First-principles data

1. KAu3SeS (P3m1): r²SCAN + spin-orbit coupling spin splitting of the valence band 0.00 meV, valence-band spin-splitting coefficient α 0.10 eV Å, spin splitting of the conduction band 0.00 meV, linear spin-splitting coefficient of the conduction band 0.21 eV Å
2. GaSeI (Pca2_1, orthorhombic): r²SCAN + spin-orbit coupling spin splitting of the valence band 10 meV, valence-band spin-splitting coefficient α 0.26 eV Å, spin splitting of the conduction band 0.00 meV, linear spin-splitting coefficient of the conduction band 0.06 eV Å